formula & method & remark & result \\
\hline
the reaction CH3C(O)N* → CH3CO* + N* on Ni(111) & r²SCAN+rVV10//rev-vdW-DF2 & the same calculation in rev-vdW-DF2 missed its lab check & reaction barrier measured from the adsorbed reactant 1.18 eV \\
the reaction CCHOH* → CCHO* + H* on Ru(0001) & RPBE//rev-vdW-DF2 & - & reaction barrier measured from the adsorbed reactant 0.75 eV \\
conversion of Al(CH3CH(CH2)CH3)I2(ad) to Al(CH3CH(CH2)CH3)I(ad) + I(ad) on the mixed Al/Sc termination of Al3Sc(111) & optB88-vdW//rev-vdW-DF2 & the same calculation in rev-vdW-DF2 missed its lab check & reaction barrier measured from the adsorbed reactant 0.09 eV; transition-state energy relative to the gas-phase reactant -2.40 eV \\
the reaction CHCHCHCO* → CHCHCHC* + O* on Cu(111) & rev-vdW-DF2 & this method missed its lab check & reaction barrier measured from the adsorbed reactant 1.52 eV \\